At the r2SCAN+rVV10 level, Ni2ZrTe4 (P-3m1, no. 164) shows a density of 7.76 g/cm³, an E_coh per atom of 4.12 eV/atom and a density of states at the Fermi level of 0.54 per eV per atom.
At the r²SCAN level, Ta2N3 (P-4m2, no. 115) shows a density of 13.14 g/cm³, a decomposition energy ΔEd (compound minus competing phases) of 43 meV atom⁻¹, an E_coh per atom of 7.30 eV/atom and a density of states at the Fermi level of 0.20 per eV per atom.
According to r2SCAN+rVV10, Cs3MgCl5 (I4/mcm, no. 140) has a density of 3.28 g/cm³, a decomposition energy ΔEd (compound minus competing phases) of 17 meV atom⁻¹ and an E_coh per atom of 3.52 eV/atom.
At the r²SCAN level, Y2Fe2Br (P-6m2, no. 187) shows a density of 5.61 g/cm³, a decomposition energy ΔEd (compound minus competing phases) of 57 meV atom⁻¹, an E_coh per atom of 4.32 eV/atom and a density of states at the Fermi level of 0.67 per eV per atom.
At the r²SCAN level, LuIrSi3 (I4mm) shows a density of 9.02 g/cm³, a decomposition energy ΔEd (compound minus competing phases) of 41 meV atom⁻¹, an E_coh per atom of 5.82 eV/atom and a density of states at the Fermi level of 0.23 per eV per atom.
At the r²SCAN level, K4Na5Lu9O18 (P-3m1, no. 164) shows a density of 7.00 g/cm³, a decomposition energy ΔEd (compound minus competing phases) of 3 meV atom⁻¹ and an E_coh per atom of 5.76 eV/atom.
According to r2SCAN+rVV10, TaOF3 (Cmcm, no. 63) has a density of 6.60 g/cm³, a decomposition energy ΔEd (compound minus competing phases) of -45 meV atom⁻¹ and an E_coh per atom of 6.21 eV/atom.
According to r2SCAN+rVV10, Li4Sc5Po6Te4 (C2/m) has a density of 6.39 g/cm³, a decomposition energy ΔEd (compound minus competing phases) of 14 meV atom⁻¹, an E_coh per atom of 3.94 eV/atom and a density of states at the Fermi level of 0.19 per eV per atom.
According to r²SCAN, NaSr3SbO6 (R-3c, no. 167) has a density of 5.23 g/cm³, a decomposition energy ΔEd (compound minus competing phases) of -73 meV atom⁻¹ and an E_coh per atom of 4.95 eV/atom.
At the r2SCAN+rVV10 level, Cs3Rh2I9 (P-3m1, no. 164) shows a density of 5.47 g/cm³, a decomposition energy ΔEd (compound minus competing phases) of 66 meV atom⁻¹ and an E_coh per atom of 2.84 eV/atom.
In experiments on GeTe (R3m), the density is 6.2 g/cm³ (approximate). At the r2SCAN+D4 level, GeTe (R-3m, no. 166) shows a density of 5.76 g/cm³ and a density of states at the Fermi level of 0.026 per eV per atom.
At the r2SCAN+rVV10 level, Nb2Mo3O13Cl2 (Pm) shows a density of 4.09 g/cm³, a decomposition energy ΔEd (compound minus competing phases) of 36 meV atom⁻¹ and an E_coh per atom of 5.80 eV/atom.
At the r²SCAN level, Li2AcSn (Fm-3m, no. 225) shows a density of 6.31 g/cm³, a decomposition energy ΔEd (compound minus competing phases) of 101 meV atom⁻¹, an E_coh per atom of 2.95 eV/atom and a density of states at the Fermi level of 0.32 per eV per atom.
According to HSE06+D3, Hg4Se3S5O28 (P1, no. 1) has a density of 4.48 g/cm³ and a decomposition energy ΔEd (compound minus competing phases) of 66 meV atom⁻¹.
Measurements on CuGaS2 (I-42d) find a density of 4.35 g/cm³ (chalcopyrite). According to r²SCAN, chalcopyrite CuGaS2 has a density of 4.41 g/cm³, a decomposition energy ΔEd (compound minus competing phases) of -68 meV atom⁻¹ and an E_coh per atom of 3.87 eV/atom.
At the r²SCAN level, Nd3Lu4Mg13 (P4/mmm, no. 123) shows a density of 4.70 g/cm³, a decomposition energy ΔEd (compound minus competing phases) of 7 meV atom⁻¹ and a density of states at the Fermi level of 0.57 per eV per atom.
At the r²SCAN level, NaAl2F7 (Imma, no. 74) shows a density of 2.90 g/cm³, a decomposition energy ΔEd (compound minus competing phases) of 16 meV atom⁻¹ and an E_coh per atom of 5.14 eV/atom.
At the r²SCAN level, Ac3PtGe2 (Pnma, no. 62) shows a density of 9.36 g/cm³ and an E_coh per atom of 4.96 eV/atom.
According to r²SCAN, RbNbO(SO4)2 (Pnma, no. 62) has a density of 3.26 g/cm³, a decomposition energy ΔEd (compound minus competing phases) of -33 meV atom⁻¹ and an E_coh per atom of 4.94 eV/atom.
According to r²SCAN, GdCuO3 (R-3c, no. 167) has a density of 8.24 g/cm³, a decomposition energy ΔEd (compound minus competing phases) of 44 meV atom⁻¹ and an E_coh per atom of 5.49 eV/atom.
According to r²SCAN, Rh6Ir3Au (P4/mmm) has a density of 16.21 g/cm³, a decomposition energy ΔEd (compound minus competing phases) of 40 meV atom⁻¹, an E_coh per atom of 5.70 eV/atom and a density of states at the Fermi level of 0.97 per eV per atom.
At the r²SCAN level, Na3LiMo2O8 (P4_332, no. 212) shows a density of 3.71 g/cm³, a decomposition energy ΔEd (compound minus competing phases) of 14 meV atom⁻¹ and an E_coh per atom of 5.02 eV/atom.
At the r2SCAN+rVV10 level, KAcPb2 (Fm-3m) shows a density of 8.09 g/cm³, a decomposition energy ΔEd (compound minus competing phases) of 157 meV atom⁻¹, an E_coh per atom of 3.12 eV/atom and a density of states at the Fermi level of 0.58 per eV per atom.
At the r²SCAN level, PaBO4 (I41/amd) shows a density of 7.73 g/cm³, a decomposition energy ΔEd (compound minus competing phases) of 12 meV atom⁻¹ and an E_coh per atom of 7.28 eV/atom.